Computed values

formula  system  theory  remark  initial-state indium 1s core-electron binding energy minus its mean value in the film without defects [eV]  initial-state In 1s core-level binding energy shift relative to the same atom in the defect-free structure [eV]
InGaZnO4 quenched into the amorphous state at 3 K ps⁻¹  In atom (bonded to 5 O; 3.11 Å from the defect) at interstitial H (charge -1; as H on metal; nearest metals Zn at 1.6 Å, Zn at 1.8 Å, Ga at 2.8 Å, Ga at 3.0 Å and In at 3.1 Å)  r2SCAN  not checked against measurements; a learned potential made the glass; usually not the lowest form at this charge; without the cell's charged background, about 0.2 eV higher per unit of positive charge; with the core hole its sign may differ  0.31  -0.12